| crystal | space group | system | method | calculated bandgap energy [eV] |
|---|---|---|---|---|
| Hg2InSbTe2 | P3m1 | - | r2SCAN+rVV10 | 0.00 |
| Mo3B2 | P4/mbm | - | r²SCAN | 0.00 |
| K3TlAt4 | P63/mmc | - | r2SCAN+rVV10 | 3.30 |
| Cd3Cr9S16 | P-4m2 | - | r²SCAN | 0.32 |
| RbLi(NO3)2 | P212121 | start: r²SCAN | GW (G₀W₀@r2SCAN) | 8.13 |
| ScZnPS | P3m1 | - | HSE | 1.35 |
| Mg3Sc2Si3O12 | Ia-3d | - | GW (G₀W₀@r2SCAN) | 7.73 |
| TiCrB3 | Cmcm | - | HSE | 0.00 |
| Al4SbAs3 | P-43m | - | HSE | 1.36 |
| LaCo4Ge6 | I-42m | - | r²SCAN | 0.00 |
| Cd3MnFe4Ga4S16 | P-42m | - | HSE | 1.67 |
| HfO | P-62m | - | r²SCAN | 0.00 |
| HfGeS | P4/nmm | - | r²SCAN | 0.00 |
| Rb3AuO | Pnma | - | r²SCAN | 1.03 |
| NiSO3·5H2O | P1 | - | HSE | 5.41 |
| cadmium orthoborate | R-3c | - | G0W0 with spin-orbit coupling | 3.82 |